Computed values

W4Mo5 in P-3m1 was studied in PET-OMat-S (machine-learned potential), where its ΔEf equals 0.0 eV/atom.
PtCo2W in P4/mmm was studied in r2SCAN-L, where its ΔEf equals 0.0 eV/atom.
Lu2Ba2O5 in Ima2 was studied in PBEsol+D3(BJ) (remark: doubtful: it includes the strain energy of another functional's geometry), where its ΔEf equals -3.4 eV/atom.
Sn2InNi6 in C2/m was studied in DFT (PBEsol), where its ΔEf equals -0.1 eV/atom.